{"compound": "La2ZnS4", "space_group": "P21/m", "method": "r2SCAN shifted to the HSE06 gap", "refractive index extrapolated to infinite wavelength": 2.54, "high-frequency dielectric constant ε∞": 6.44, "n(589 nm)": 2.72, "Δn(λ → ∞)": 0.156, "optical birefringence at 589 nm": 0.153, "direct optical absorption onset E_onset at 1 μm⁻¹ [eV]": 2.87}
{"compound": "K2WCl4F2", "space_group": "C2/m", "method": "r2SCAN+U+rVV10 shifted to the HSE06 gap", "refractive index extrapolated to infinite wavelength": 1.80, "high-frequency dielectric constant ε∞": 3.25, "n(589 nm)": 1.84, "Δn(λ → ∞)": 0.157, "optical birefringence at 589 nm": 0.189, "direct optical absorption onset E_onset at 1 μm⁻¹ [eV]": 3.35}
{"compound": "Fr2TcCl6", "space_group": "Fm-3m", "method": "r2SCAN+rVV10 shifted to the HSE06 gap", "refractive index extrapolated to infinite wavelength": 1.87, "high-frequency dielectric constant ε∞": 3.49, "n(589 nm)": 1.92, "Abbe value": 20, "direct optical absorption onset E_onset at 1 μm⁻¹ [eV]": 3.47, "calculated E_onset − Eg [eV]": 0.16}
{"compound": "HoCrO4 (holmium chromate(V))", "space_group": "I4_122", "method": "r2SCAN+U shifted to the HSE06 gap", "refractive index extrapolated to infinite wavelength": 2.16, "high-frequency dielectric constant ε∞": 4.68, "n(589 nm)": 2.52, "Δn(λ → ∞)": 0.177, "optical birefringence at 589 nm": 0.146, "direct optical absorption onset E_onset at 1 μm⁻¹ [eV]": 2.33}
{"compound": "BaBePH", "space_group": "P3m1", "method": "r2SCAN shifted to the HSE06 gap", "refractive index extrapolated to infinite wavelength": 2.77, "high-frequency dielectric constant ε∞": 7.68, "n(589 nm)": 3.10, "Δn(λ → ∞)": 0.094, "optical birefringence at 589 nm": 0.065, "direct optical absorption onset E_onset at 1 μm⁻¹ [eV]": 2.77}
{"compound": "Rb2CuCl5", "space_group": "I4mm", "method": "r2SCAN+rVV10 shifted to the HSE06 gap", "refractive index extrapolated to infinite wavelength": 2.52, "high-frequency dielectric constant ε∞": 6.35, "n(589 nm)": 1.22, "Δn(λ → ∞)": 0.710, "optical birefringence at 589 nm": 0.340, "direct optical absorption onset E_onset at 1 μm⁻¹ [eV]": 1.33}
{"compound": "Ga4Se3", "space_group": "Pnnm", "method": "r2SCAN shifted to the HSE06 gap", "refractive index extrapolated to infinite wavelength": 3.26, "high-frequency dielectric constant ε∞": 10.6, "n(589 nm)": 3.83, "Δn(λ → ∞)": 0.250, "optical birefringence at 589 nm": 0.431, "direct optical absorption onset E_onset at 1 μm⁻¹ [eV]": 1.29}
{"compound": "PbY6O12", "space_group": "P-1", "method": "r2SCAN shifted to the HSE06 gap", "refractive index extrapolated to infinite wavelength": 2.26, "high-frequency dielectric constant ε∞": 5.11, "n(589 nm)": 3.08, "Δn(λ → ∞)": 0.623, "optical birefringence at 589 nm": 1.807, "direct optical absorption onset E_onset at 1 μm⁻¹ [eV]": 1.89}
{"compound": "RhTe2Br", "space_group": "C2/m", "method": "r2SCAN+rVV10 shifted to the HSE06 gap", "refractive index extrapolated to infinite wavelength": 3.62, "high-frequency dielectric constant ε∞": 13.1, "n(589 nm)": 4.56, "Δn(λ → ∞)": 0.670, "optical birefringence at 589 nm": 2.175, "direct optical absorption onset E_onset at 1 μm⁻¹ [eV]": 1.27}
{"compound": "C5H8NO4Tl", "space_group": "P21", "method": "r2SCAN+rVV10 shifted to the HSE06 gap", "refractive index extrapolated to infinite wavelength": 1.73, "high-frequency dielectric constant ε∞": 2.99, "n(589 nm)": 1.76, "Δn(λ → ∞)": 0.058, "optical birefringence at 589 nm": 0.061, "Abbe value": 37}
{"compound": "C2H5FeN2O2S", "space_group": "P2_1/c", "method": "r2SCAN+rVV10 shifted to the HSE06 gap", "refractive index extrapolated to infinite wavelength": 2.09, "high-frequency dielectric constant ε∞": 4.35, "n(589 nm)": 2.21, "Δn(λ → ∞)": 0.518, "optical birefringence at 589 nm": 0.613, "Abbe value": 10}
{"compound": "CmSbBr6", "space_group": "C2", "method": "r2SCAN+rVV10 shifted to the HSE06 gap", "refractive index extrapolated to infinite wavelength": 2.10, "high-frequency dielectric constant ε∞": 4.43, "n(589 nm)": 2.20, "Δn(λ → ∞)": 0.053, "optical birefringence at 589 nm": 0.063, "Abbe value": 16}
{"compound": "Ba2ReO5", "space_group": "Pnma", "method": "r2SCAN shifted to the HSE06 gap", "refractive index extrapolated to infinite wavelength": 2.28, "high-frequency dielectric constant ε∞": 5.21, "n(589 nm)": 2.46, "Δn(λ → ∞)": 0.043, "optical birefringence at 589 nm": 0.413, "direct optical absorption onset E_onset at 1 μm⁻¹ [eV]": 1.47}
{"compound": "RbLiPbCl4", "space_group": "P2_1/m", "method": "r2SCAN+rVV10 shifted to the HSE06 gap", "refractive index extrapolated to infinite wavelength": 1.83, "high-frequency dielectric constant ε∞": 3.36, "n(589 nm)": 1.88, "Δn(λ → ∞)": 0.066, "optical birefringence at 589 nm": 0.070, "Abbe value": 27}
{"compound": "NaMnAsO4", "space_group": "Pnma", "method": "r2SCAN+U shifted to the HSE06 gap", "refractive index extrapolated to infinite wavelength": 1.73, "high-frequency dielectric constant ε∞": 2.99, "n(589 nm)": 1.75, "Δn(λ → ∞)": 0.027, "optical birefringence at 589 nm": 0.026, "Abbe value": 41}
{"compound": "alpha-trizinc divanadate", "method": "r2SCAN shifted to the HSE06 gap", "refractive index extrapolated to infinite wavelength": 2.14, "high-frequency dielectric constant ε∞": 4.60, "n(589 nm)": 2.21, "Δn(λ → ∞)": 0.042, "optical birefringence at 589 nm": 0.041, "Abbe value": 23}